Simulation summary

r²SCAN+rVV10 on rev-vdW-DF2 geometries predicts that an ordered monolayer of the phosphonic acid C6H7O3P (R-PO(OH)2 → RPO3H* + ½ H2, R = phenyl) on bare Cu(100) (4.51 molecules per nm², 2 per cell) (remark: this kind of calculation missed its lab check; such changes were mostly too negative) has a work function shift ΔΦ on coating of -1.81 eV.

r²SCAN+rVV10 on rev-vdW-DF2 geometries predicts that an ordered monolayer of the amine C10H6F17N (R-NH2 → RNH2*, R = 1H,1H,2H,2H-perfluorodecyl) on pristine α-Al₂O₃(0001) (3.41 molecules per nm², 2 per cell) (remark: this kind of calculation missed its lab check; such changes were mostly too negative) has a work function change upon coating (vacuum level shift, no band bending) of -1.06 eV.

BEEF-vdW on rev-vdW-DF2 geometries predicts that an ordered monolayer of the thiol C2H6S (R-SH → RS* + H*, R = ethyl, H* on a surface anion) on clean TiO₂ anatase (101) (2.58 molecules per nm², 1 per cell) (remark: this kind of calculation missed its lab check; such changes were mostly too negative; protons moved, so the layer isn't quite the equation's product) has a work function change upon coating (vacuum level shift, no band bending) of -1.30 eV.

BEEF-vdW on rev-vdW-DF2 geometries predicts that an ordered monolayer of the silanetriol C12H12O3Si (O-H* + R-Si(OH)3 → O-Si(OH)2R* + H2O, R = biphenyl-4-yl) on α-quartz SiO2(0001) with 9.7 geminal silanols per nm² (3.25 molecules per nm², 2 per cell) (remark: this kind of calculation missed its lab check; such changes were mostly too negative; the silanes aren't cross-linked) has a work function change upon coating (vacuum level shift, no band bending) of -1.02 eV.

r²SCAN+rVV10 on rev-vdW-DF2 geometries gives an ordered monolayer of the alkyne C20H38 (R-C≡CH → RCC* + ½ H2, R = octadecyl) on bare (0001)-oriented ruthenium surface (3.97 molecules per nm², 1 per cell) (remark: this kind of calculation missed its lab check; such changes were mostly too negative) a work function shift ΔΦ on coating of -1.29 eV.

r²SCAN+rVV10 on rev-vdW-DF2 geometries gives an ordered monolayer of the carboxylic acid C13H26O2 (R-COOH → RCOO* + H*, R = dodecyl, H* on a surface anion) on bare m-WO₃(001) surface (1.84 molecules per nm², 1 per cell) (remark: this kind of calculation missed its lab check; such changes were mostly too negative; protons moved, so the layer isn't quite the equation's product) a work function change upon coating (vacuum level shift, no band bending) of -1.30 eV.

optB88-vdW on rev-vdW-DF2 geometries predicts that an ordered monolayer of the thiol C10H5F17S (R-SH → RS* + ½ H2, R = 1H,1H,2H,2H-perfluorodecyl) on bare (110)-oriented molybdenum surface (2.38 molecules per nm², 1 per cell) (remark: this kind of calculation missed its lab check; such changes were mostly too negative; noisy by about 0.05 eV) has a work function shift ΔΦ on coating of 0.01 eV.

rev-vdW-DF2 gives an ordered monolayer of the amine C10H6F17N (R-NH2 → RNH2*, R = 1H,1H,2H,2H-perfluorodecyl) on bare m-HfO₂(001) surface (3.79 molecules per nm², 1 per cell) (remark: this kind of calculation missed its lab check; such changes were mostly too negative) a work function change upon coating (vacuum level shift, no band bending) of -1.54 eV.

optB88-vdW on rev-vdW-DF2 geometries predicts that an ordered monolayer of the thiol C11H24OS (R-SH → RS* + ½ H2, R = 11-hydroxyundecyl) on bare (110)-oriented tungsten surface (3.54 molecules per nm², 1 per cell) (remark: this kind of calculation missed its lab check; such changes were mostly too negative; noisy by about 0.05 eV) has a work function shift ΔΦ on coating of -2.58 eV.

BEEF-vdW on rev-vdW-DF2 geometries predicts that an ordered monolayer of the alkene C14H28 (Si-H* + R-CH=CH2 → Si-CH2CH2R*, R = dodecyl) on Si(100)-(2×1):H with one H per dimer Si (3.38 molecules per nm², 2 per cell) (remark: this kind of calculation missed its lab check; such changes were mostly too negative) has a work function change upon coating (vacuum level shift, no band bending) of -0.72 eV.

r²SCAN+rVV10 on rev-vdW-DF2 geometries predicts that an ordered monolayer of the amine C10H6F17N (R-NH2 → RNH2*, R = 1H,1H,2H,2H-perfluorodecyl) on bare (111)-oriented Cu₂O surface (1.61 molecules per nm², 1 per cell) (remark: this kind of calculation missed its lab check; such changes were mostly too negative; a non-stoichiometric surface may be more stable; includes a rearrangement of the surface; the reference surface relaxed to a lower form) has a work function change upon coating (vacuum level shift, no band bending) of -0.98 eV.